With vdW-DF-cx, we obtain for Cu8PtNi (P4/m) (remark: doubtful) a density of states within about 0.2 eV of the Fermi energy of 0.446 states/eV per atom.